Within HSE, MgNi$_7$Ge$_4$O$_{16}$ in R-3m is found to have a density of 5.85 g/cm³ and an energy above competing phases of -1 meV/atom.
Within r2SCAN+D4, CuGaAlO$_3$(OH) in Pmn2$_1$ is found to have a density of 5.08 g/cm³ and an energy above competing phases of 30 meV/atom.
Within r2SCAN+rVV10, Nd7B8C8Te2SeS2 in P1 is found to have a density of 6.19 g/cm³, an energy above competing phases of 24 meV/atom and a states at Fermi level of 0.16 per eV per atom.
Within r2SCAN+rVV10, CuAlS2 in Pna21 is found to have a density of 3.53 g/cm³, an energy above competing phases of 7 meV/atom and a cohesive energy of 4.47 eV/atom. Experiment gives CuAlS2 (chalcopyrite, I-42d) a density of 3.47 g/cm³.
Within r²SCAN, MnFe3Al4 in I4/mmm is found to have a density of 5.35 g/cm³, an energy above competing phases of 61 meV/atom, a cohesive energy of 4.15 eV/atom and a states at Fermi level of 0.45 per eV per atom.
Nb7S2 in I4/mmm was studied in r2SCAN+D4, where its density equals 7.57 g/cm³, its energy above competing phases equals 42 meV/atom and its states at Fermi level equals 0.85 per eV per atom.
Within r2SCAN+rVV10, La$_{12}$PtBi$_6$Se$_5$ in C2/m is found to have a density of 7.55 g/cm³, an energy above competing phases of 37 meV/atom, a cohesive energy of 5.24 eV/atom and a states at Fermi level of 0.43 per eV per atom.
Ru$_3$BiSb$_5$ in Pc was studied in r2SCAN+rVV10, where its density equals 9.54 g/cm³, its energy above competing phases equals 15 meV/atom and its cohesive energy equals 4.30 eV/atom.
LiSr$_2$TaO$_5$ in Ima2 was studied in BEEF-vdW, where its density equals 5.83 g/cm³ and its energy above competing phases equals 94 meV/atom.
CsCo$_{20}$As$_6$ in Cm was studied in r²SCAN, where its density equals 6.83 g/cm³, its energy above competing phases equals 165 meV/atom, its cohesive energy equals 4.13 eV/atom and its states at Fermi level equals 0.69 per eV per atom.
Li$_3$Mg$_3$SbAs$_2$ in Imm2 was studied in r2SCAN+rVV10, where its density equals 3.23 g/cm³, its energy above competing phases equals 14 meV/atom and its cohesive energy equals 2.94 eV/atom.
Li$_2$MgAl$_{20}$ in I4/mmm was studied in r²SCAN, where its density equals 2.56 g/cm³, its cohesive energy equals 3.35 eV/atom and its states at Fermi level equals 0.336 per eV per atom.
Al3SbTe3 in Cm was studied in r2SCAN+rVV10, where its density equals 4.52 g/cm³, its energy above competing phases equals 31 meV/atom and its cohesive energy equals 3.48 eV/atom.
Zr$_2$Ta$_4$C$_5$ in C2/m was studied in r²SCAN, where its density equals 11.52 g/cm³, its energy above competing phases equals -9 meV/atom, its cohesive energy equals 8.24 eV/atom and its states at Fermi level equals 0.19 per eV per atom.
Within r²SCAN, Ni$_8$SiSe$_{15}$ in Cm is found to have a density of 6.36 g/cm³, an energy above competing phases of 73 meV/atom and a cohesive energy of 3.62 eV/atom.
MgGeO$_3$ in P-31c was studied in r²SCAN, where its density equals 4.90 g/cm³, its energy above competing phases equals 54 meV/atom and its cohesive energy equals 5.12 eV/atom. In the lab, MgGeO3 (ilmenite, R-3) shows a density of 4.97 g/cm³.
BaLu2Hf4S12 in P1 (no spin) was studied in r2SCAN+rVV10, where its density equals 5.49 g/cm³ and its cohesive energy equals 5.98 eV/atom.
Within r²SCAN, SrZrN$_2$ in R-3m (spin polarisation off) is found to have a density of 5.89 g/cm³ and a cohesive energy of 5.82 eV/atom.
Within r²SCAN, CaAgAsS$_3$ in P2$_1$3 is found to have a density of 3.43 g/cm³, an energy above competing phases of 8 meV/atom and a cohesive energy of 3.71 eV/atom.
Within r²SCAN, PdHfTi$_2$S$_6$ in Cm is found to have a density of 4.80 g/cm³, an energy above competing phases of 46 meV/atom and a cohesive energy of 5.17 eV/atom.
ZnNiF$_6$ in R-3 was studied in r2SCAN+rVV10, where its density equals 4.60 g/cm³, its energy above competing phases equals -99 meV/atom and its cohesive energy equals 3.54 eV/atom.
NaMgZnBeScSe5 in Pm was studied in r²SCAN, where its density equals 4.31 g/cm³ and its cohesive energy equals 3.81 eV/atom.
Within r²SCAN, Pb$_2$O$_3$ in P-31m is found to have a density of 6.03 g/cm³, an energy above competing phases of 49 meV/atom and a cohesive energy of 3.89 eV/atom. Experimentally, Pb2O3 (P21/c) has a density of 10.05 g/cm³ (298 K).
Within r²SCAN, Ca5Sn2As6 in Pbam is found to have a density of 4.38 g/cm³, an energy above competing phases of 10 meV/atom and a cohesive energy of 3.65 eV/atom.
Within r²SCAN, Zr8Ni9Sn8 in F-43m is found to have a density of 7.93 g/cm³, a cohesive energy of 5.23 eV/atom and a states at Fermi level of 0.157 per eV per atom.
Fe$_8$VO$_3$(PO$_4$)(P$_2$O$_7$)$_3$ in P1 was studied in r2SCAN+U, where its density equals 3.85 g/cm³ and its energy above competing phases equals 20 meV/atom.
Within r2SCAN+rVV10, Sr3Ni4 in P-3m1 is found to have a density of 4.60 g/cm³, an energy above competing phases of 3 meV/atom, a cohesive energy of 3.66 eV/atom and a states at Fermi level of 0.59 per eV per atom.
Ba3Cu2O5 in Immm was studied in r²SCAN, where its density equals 6.33 g/cm³, its energy above competing phases equals 26 meV/atom and its cohesive energy equals 4.84 eV/atom.
CaY14HfON15 in Pmma was studied in r2SCAN+rVV10, where its density equals 6.14 g/cm³, its energy above competing phases equals 9 meV/atom, its cohesive energy equals 6.63 eV/atom and its states at Fermi level equals 0.07 per eV per atom.
KNb$_2$Ni$_8$Bi$_2$ in I4/mmm was studied in r²SCAN, where its density equals 8.54 g/cm³, its energy above competing phases equals 47 meV/atom, its cohesive energy equals 4.48 eV/atom and its states at Fermi level equals 0.45 per eV per atom.
GeAs$_2$Te$_5$ in Pnma was studied in r2SCAN+rVV10, where its density equals 4.80 g/cm³, its energy above competing phases equals 81 meV/atom, its cohesive energy equals 2.78 eV/atom and its states at Fermi level equals 0.03 per eV per atom.
Pb2Zr4N3 in P-3m1 was studied in r²SCAN, where its density equals 8.63 g/cm³, its energy above competing phases equals 56 meV/atom, its cohesive energy equals 6.07 eV/atom and its states at Fermi level equals 0.28 per eV per atom.